DFT results

[r2SCAN] germanium at the Σ3 (112)[1-10] symmetric tilt grain boundary in fcc iridium, solute swapped for an Ir atom 3.7 Å from the plane of the boundary, one per 0.72 nm² of boundary area (remark: this method missed its lab check): segregation energy from a substitutional site in bulk Ir (negative if bound) = -0.15 eV